Computed values

Compound  Symmetry  System  Method  Result
NiRuSc2(110) slab  P4/mmm  film thickness 11.2 Å  HSE  calculated bandgap 0.0 eV
CoNi2(001) slab  I41/amd  film thickness 20.7 Å  r²SCAN  calculated bandgap 0.0 eV
Al2Ga5Sb7  P1  V_Sb[0] defect (site 3 of 4), 28-atom supercell  LDA  calculated ε(lowest unoccupied) − ε(highest occupied) 0.000 eV
Ag2ZnI4  Pmn21  Cd substituting for Zn, 1 in 4  r²SCAN+D4  ΔE_sub 0.0 eV